[CCSD(T)//ωB97X-D3(BJ)] the gas-phase dissociative electron attachment e⁻ + RuMeF3 → RuF3 + CH3⁻ (remark: not checked against measurements; a ground state's spin is unsure): 0 K thermochemical threshold energy = 2.04 eV
[transition-state theory with Eckart tunneling on ωB97M-V//ωB97X-D3(BJ)] gas-phase reaction between RuO4 and SiH4 yielding the addition product RuO2(SiH3O)(OH) (remark: not checked against measurements; may be far slower at low pressure): log10 per-collision reaction probability (HPL, 100 °C) = -7.9, log10 per-collision reaction probability (HPL, 200 °C) = -6.9, log10 per-collision reaction probability (HPL, 300 °C) = -6.2, log10 per-collision reaction probability (HPL, 400 °C) = -5.7
[rev-vdW-DF2//r2SCAN+rVV10] amorphous HfO2 with 6.7 OH per nm², reaction Ru(PhEt)(Et-chd) → Ru(PhEt)* + Et-chd (Ru(PhEt)(Et-chd) = (1-ethyl-1,4-cyclohexadiene)(ethylbenzene)ruthenium), 1.19 nm² cell (remark: not checked against measurements; one patch of a glass that a learned potential made): final-state energy with products adsorbed, relative to reactants at infinite separation = 0.73 eV, reaction energy from the separated reactants to the separated products = 1.44 eV, reaction energy for desorption of the gaseous product = 0.70 eV
[PBEsol + non-self-consistent spin-orbit coupling on rescaled r2SCAN geometries] Ta (No. 229), free-standing 0.47 nm thick (110) film, 2 atomic layers, 300 K, current along [001] (remark: not checked against measurements): ballistic conductance divided by width (G_b/W) = 13.2 G₀/nm, Sharvin conductance per unit cross section G_Sh/A = 2.21 ×10¹⁵ S/m², ballistic conductance per unit area normalised by its bulk value = 1.18, (σ/τ)/(σ/τ)_bulk at equal constant τ = 1.17
[r2SCAN+rVV10//rev-vdW-DF2] Ti(CH3)2* → Ti(CH3)* + CH3* on N/Ti-terminated TiN(100) (remark: the same calculation in rev-vdW-DF2 missed its lab check): transition-state energy relative to the adsorbed reactant = 1.66 eV
[DFT-HSE06] MnP-type RhSi, r2SCAN structure, axes b < a < c: ballistic-limit conductance per cross-sectional area, current crossing the (001) plane = 0.231 ×10¹⁵ S/m², ballistic-limit conductance per cross-sectional area, current crossing the (100) plane = 0.103 ×10¹⁵ S/m², ballistic-limit conductance per cross-sectional area, current crossing the (010) plane = 0.312 ×10¹⁵ S/m², ballistic-limit conductance per cross-sectional area, current crossing the (110) plane = 0.276 ×10¹⁵ S/m², ballistic-limit conductance per cross-sectional area, current crossing the (101) plane = 0.169 ×10¹⁵ S/m², ballistic-limit conductance per cross-sectional area, current crossing the (011) plane = 0.300 ×10¹⁵ S/m²
[transition-state theory on rev-vdW-DF2//r2SCAN+rVV10] a-SiO2 slab with 4.1 surface OH per nm², reaction O-H* + AlMe3 → O-AlMe2* + CH4 (AlMe3 = trimethylaluminium) at a full inhibitor layer of bis(dimethylamino)dimethylsilane (bound by SiMe2(NMe2)2 + H* → SiC4H12N* + C2H7N; 2.1 per nm²), less one molecule per cell,, 1.45 nm² cell, gas at 10 Pa (remark: not checked against measurements; one patch of a glass that a learned potential made; the reference layer relaxed to a lower form; the slab has a lower form; with estimated vibrations): log10 of the net rate per site in s⁻¹ at 150 °C, ignoring competing reactions = 2.7, log10 of the net rate per site in s⁻¹ at 250 °C, ignoring competing reactions = 2.1, log10 of the net rate per site in s⁻¹ at 350 °C, ignoring competing reactions = 1.7
[ωB97M-V/SMD//B3LYP-D4] second transition state in the aqueous cleavage of the Si-O bond of Si(CH3)(OCH3)(CH2OC(O)(C(CH3)(=CH2)))-OCH3 by acid hydrolysis with H3O⁺, 3 further explicit waters, etchant at 1 mol/L, associative path; at this point: Si-O breaks and H transfer: Si–O(leaving group) Wiberg bond index = 0.19, intrinsic atomic orbital partial charge on the central silicon atom = 1.63 e, leaving O atom charge (IAO) = -0.59 e